First-principles data

formula  method  remark  gate insulator density ρ_ins [g/cc]  electronic contribution to the insulator's dielectric constant
amorphous Ti0.7La0.3O1.59N0.18 deposited on Si  r2SCAN  a learned potential made the glass; this method failed its lab check  4.410  4.755